According to GGA-PBEsol, Ba2ZnCu [P4/mmm] (remark: doubtful) has an average band velocity magnitude at EF of 3.669 10⁵ m/s.

According to MGGAC, L12 Ni3Mn [Pm-3m] (cell parameters taken from Ni3Pd) (remark: doubtful) has an average band velocity magnitude at EF of 4.455 10⁵ m/s.

At the v2-sregTM level, CdGa [P-6m2] (remark: doubtful) shows an average band velocity magnitude at EF of 11.85 10⁵ m/s.

According to HSE, AlLa2Y [I-4m2] has an average band velocity magnitude at EF of 3.225 10⁵ m/s.

At the r²SCAN level, Y2RuNi [P4/mmm] (remark: doubtful) shows an average band velocity magnitude at EF of 4.530 10⁵ m/s.

At the HSE level, TaZn2Al [P4/mmm] (remark: doubtful) shows an average band velocity magnitude at EF of 9.069 10⁵ m/s.

At the LDA level, hcp Cd ([11-20] axis strained uniaxially by -1.5%) (remark: doubtful) shows an average band velocity magnitude at EF of 12.54 10⁵ m/s and an E_strained − E_unstrained of 1.071 meV per atom.

At the HSE level, HfTaSi2 [P4/mmm] (cell parameters taken from HfTaAl2) (remark: doubtful) shows an average band velocity magnitude at EF of 5.341 10⁵ m/s.

At the HSE level, WAg2Cu [P4/mmm] (remark: doubtful) shows an average band velocity magnitude at EF of 5.805 10⁵ m/s.

According to HISS, PdCuSb2 [P-3m1] (remark: doubtful) has an average band velocity magnitude at EF of 9.155 10⁵ m/s.

According to BEEF-vdW, ZnAl [R-3m] (remark: doubtful) has an average band velocity magnitude at EF of 11.64 10⁵ m/s.

At the HISS level, WMoRh2 [Pmmm] (remark: doubtful) shows an average band velocity magnitude at EF of 8.212 10⁵ m/s.